ZrSn₂O₆ (P4₂/mnm); r²SCAN+rVV10; shear modulus: 97 GPa; Young's modulus: 252 GPa
V₅W₂Re (P4/mmm); DFT-r2SCAN; magnetic moment: 0.00 μB per atom
BaSrTi₂O₆ (Cm); DFT-r2SCAN; density: 5.55 g/cm³; energy above competing phases: 1 meV/atom; cohesive energy: 6.45 eV/atom
Zr₃V₄Ge₄ (I4/mmm); DFT-PBEsol; formation energy: -0.64 eV per atom
scheelite-type KTcO₄ (I4₁/a); DFT-r2SCAN; electronic permittivity by r2SCAN: 2.71
Cs₂MnVI₆ (Fm3̄m); r²SCAN+U; formation energy: -1.17 eV per atom
CsLa₂I₅ (I4/mcm), compare: mixture; LDA against the same mixture; energy in LDA above the mixture of its competing phases: -20 meV per atom
Te (Cmcm); DFT-PBE; formation energy: 0.11 eV per atom; vs experiment: Te (amorphous): formation enthalpy = 0.117 eV/atom (298 K)